We ran HSE06 with spin-orbit coupling where it matters, averaged at 300 K on CaGa2N2 [P63/mmc] and found that its HSE06 mean hole effective mass m_h* is 0.41 mₑ.